Simulation summary

| compound | symmetry | case | theory | remark | result |
|---|---|---|---|---|---|
| the reaction H2* → 2 H* on Mo/Si-terminated tetragonal MoSi2(110) | - | - | rev-vdW-DF2 | - | transition-state H–H bond length for the bond being broken 1.38 Å; transition-state imaginary-mode wavenumber with immobile slab atoms, sign dropped 779 cm-1; total net Bader charge of the adsorbed species in the TS geometry -0.43 e; E_ZPE(TS) − E_ZPE(IS) -0.10 eV |
| formation of the C2H4⁺ fragment ion via e⁻ + Au(C2H4) → Au + C2H4⁺ + 2e⁻ in the gas phase | - | - | PBE0-D3(BJ)//ωB97X-D3(BJ) | not checked against measurements | thermochemical reaction threshold ΔE(0 K) 10.77 eV |
| elemental silicon | Fd-3m | under [111] uniaxial compressive stress | DFT-r2SCAN | - | stiffness of the softest long-wavelength acoustic mode at 18% compressive strain 13.5 GPa |
| the reaction Mo(PF3)3* → Mo(PF3)2* + PF3* on Si-terminated Mo3Si(110) | - | - | rev-vdW-DF2 | this method missed its lab check | activation energy from the adsorbed reactant 1.26 eV |
| Mo(110) surface reaction step Al(CH3)2(s) + MoF5(s) → Al(CH3)2F(s) + MoF4(s), with (s) denoting an adsorbed surface species | - | - | harmonic transition-state theory on rev-vdW-DF2 | this method missed its lab check on barriers; a pose with a barely broken bond is lower; only an estimate, as no saddle converged | log10 of the site-normalized backward rate constant in s⁻¹ at unit coverages, 300 °C 4.0 |
| low-density amorphous InGaZnO4 (4.75 g/cm³) | - | In atom (neighbours O at 2.01, 2.05, 2.10, 2.14 and 2.49 Å; nearest metal Zn at 2.91 Å; 2.79 Å from the defect) at interstitial H (charge 0; as H on metal; nearest metals In at 2.3 Å, In at 2.5 Å, In at 2.6 Å, Ga at 2.7 Å and In at 2.8 Å) | LAK on r2SCAN geometries | a learned potential made the glass; the structure isn't a minimum in HSE06; the isotropic part lacks core polarization; this form is never the stable one in HSE06 | a_iso(¹¹⁵In) -59.9 MHz; ¹¹⁵In A-tensor principal value (smallest by absolute value) -58.2 MHz; principal value of A(¹¹⁵In) with the second-largest magnitude -59.9 MHz; largest-magnitude eigenvalue of the In-115 hyperfine matrix -61.5 MHz |
| gaseous Si(NC4H8) | - | name: (pyrrolidino)silicon | binary-encounter-Bethe (BEB) theory on Hartree-Fock orbitals with an ωB97M-V threshold | not checked against measurements | peak total electron-impact ionisation cross-section 15.7 Å²; electron impact energy at maximum σ_ion 68 eV |
| CF3COOH on the bare RuAl(110) surface | - | not dissociated, surface concentration 1.00E14 cm-2 | r2SCAN+rVV10 | - | Bader charge on the adsorbate (net, positive for electron loss) -0.97 e; work function shift upon adsorption -0.04 eV |
| Si-Si scission by HF2⁻(aq) (Si model cluster: Si(OH)3-SiH3) | - | 1 further explicit water, etchant at 1 mol/L, associative path | LC-ωPBE-D3(BJ)/SMD//B3LYP-D4 | this method missed its lab check; the change with temperature is unreliable; with so few waters the separated reactants lie too high, so the etchant seems too reactive | common logarithm of the transition-state theory (TST) rate per bond per second in 1 molar etchant at 80 °C 0.6 |
| nickel monoaluminide | Pm-3m | pair of substitutional Ti on the Al site and off-centre substitutional C on the Ni site, isostructural with CsCl, 108 atomic sites per supercell | DFT-r2SCAN | not checked against measurements; the lone C has another site of nearly the same energy; may include binding to the vacancy beside C | Eb of the most stable configuration found (Eb > 0 for attraction) 0.895 eV |
| gaseous VO(NH2)2 | - | name: diamidooxovanadium | CCSD(T)//ωB97X-D3(BJ) | not checked against measurements; a large triples correction | vertical ionization energy 7.86 eV; ionization energy (adiabatic) 7.63 eV |
| amorphous SiO2 on monolayer MoS2 | - | mean line of the regular S atoms inside the monolayer MoS2 in a stack | r2SCAN ΔSCF on HSE06+D3(BJ) geometries | one small model of the interface | core-level S 2p3/2 binding energy (from the valence band maximum of monolayer MoS2, calibrated to one measured line) 161.06 eV |
| gaseous ZrI3 | - | N2 bath gas at 100 Pa, reactant at 10 Pa | unimolecular rate theory on PBE0-D3(BJ) | the same calculation in ωB97M-V missed its lab check on main-group rates; a ground state's spin is unsure | log10 of an upper bound on the total one-step unimolecular decomposition rate in s⁻¹ at 100 °C -35.2; log10 of an upper bound on the total one-step unimolecular decomposition rate in s⁻¹ at 200 °C -25.1; log10 of an upper bound on the total one-step unimolecular decomposition rate in s⁻¹ at 300 °C -18.7; log10 of an upper bound on the total one-step unimolecular decomposition rate in s⁻¹ at 400 °C -14.2 |
| M-phase (P21/c) ZrO2 (011) film with 8 layers of metal ions and vacuum on both sides | - | double-sided HCl adsorption, 1 per side per 38 Å² cell | PBEsol on r2SCAN+rVV10 geometries | not checked against measurements; sensitive to the arrangement of H | absolute vacuum-level difference between the two surfaces 0.00 eV |
| Σ9 (114)[1-10] symmetric tilt grain boundary in bcc Ta | - | - | DFT-PBEsol | not checked against measurements; may depend on the cell's size | work of separation 4.59 J/m^2 |
| gas-phase reaction Al(CH3)3 → Al(CH3)2 + CH3 | - | - | ωB97M-V//PBE0-D3(BJ) | not checked against measurements | ΔHr(T = 298 K) 356.6 kJ mol⁻¹ |
| electron-impact ion-pair formation from gas-phase InCl(AsH3) giving In(AsH3)⁺ and Cl⁻ | - | - | ωB97M-V//ωB97X-D3(BJ) | not checked against measurements | thermochemical reaction threshold ΔE(0 K) 6.18 eV |
| otherwise clean GaAs(110) | - | reaction H* + H* → H2(g) (recombinative desorption) at two top atoms that surface each other across a trough (Ga-H and As-H), 1.35 nm² cell | r2SCAN+rVV10 | not checked against measurements | overall reaction energy, products separated -0.20 eV; ΔE_rxn (adsorbed products, before desorption) -0.28 eV; desorption energy of the gaseous product 0.08 eV |
| clean TiN(100) surface | - | ordered monolayer of the phosphonic acid C6H7O3P (R-PO(OH)2 → RPO3H* + ½ H2, R = phenyl), 4.48 molecules per square nanometre, with 2 in the computational cell | rev-vdW-DF2 | not checked against measurements | grafting energy per molecule from the vapour onto the ungrafted surface (favourable when negative) -3.25 eV; area-normalized reaction energy with respect to the uncoated substrate and the vapor (negative values favorable) -14.6 eV/nm²; work function of the surface without the monolayer 3.19 eV |
| ruthenium metal | P63/mmc | substitutional Cu on the Ru site at the maximum of the generalized stacking fault energy (GSFE) curve for 1/3[1-100] slip on the (0001) plane | RPBE on r2SCAN geometries | not checked against measurements; the reference site may not be converged | segregation energy at the site closest to the fault plane (negative = bound) -0.485 eV |
| a-SiO2 slab with 4.1 surface OH per nm² | - | reaction O-[C6H15Si]* + Ru(EtCp)2 → O-Ru(EtCp)* + [C6H15Si]EtCp (Ru(EtCp)2 = bis(ethylcyclopentadienyl)ruthenium) at a full inhibitor layer of butyl(dimethylamino)dimethylsilane (bound by SiMe2(nBu)(NMe2) + H* → SiC6H15* + C2H7N; 2.1 per nm²), 1.45 nm² periodic slab model | HSE06-D3(BJ)//r2SCAN+rVV10 | not checked against measurements; from a constrained structure, not a true saddle; one patch of a glass that a learned potential made; the slab has a lower form | apparent barrier (transition state vs. separated reactants) 3.77 eV; activation barrier from the adsorbed state 4.54 eV |
| bixbyite indium sesquioxide | - | nitrogen-on-oxygen substitution (N_O), charge-state-specific ground-state geometry | DFT-r2SCAN | not checked against measurements | relaxation volume of the defect with charge +2, electron chemical potential at the VBM 6.9 Å³; relaxation volume ΔV_rel of the +2 charge state, Fermi energy at the conduction band edge 17.7 Å³ |
| Lu3Cu4Si4 | Immm | r2SCAN structure, axes a < b < c | DFT-HSE06 | - | areal ballistic conductance for transport normal to the (001) plane 0.194 ×10¹⁵ S/m²; areal ballistic conductance for transport normal to the (100) plane 0.322 ×10¹⁵ S/m²; areal ballistic conductance for transport normal to the (010) plane 0.234 ×10¹⁵ S/m²; areal ballistic conductance for transport normal to the (110) plane 0.316 ×10¹⁵ S/m²; areal ballistic conductance for transport normal to the (101) plane 0.315 ×10¹⁵ S/m²; areal ballistic conductance for transport normal to the (011) plane 0.237 ×10¹⁵ S/m² |
| the aqueous reaction Si(OH)3(SiH2CH3) + H2O → SiH3(CH3) + Si(OH)4 | - | undissociated molecules at 1 mol/L in pure water, no explicit solvent | ωB97M-V/SMD//B3LYP-D4 | checked against only a few measurements | G(products) − G(reactants) at 25 °C -133.1 kJ mol⁻¹; change in electronic energy on reaction -117.2 kJ mol⁻¹ |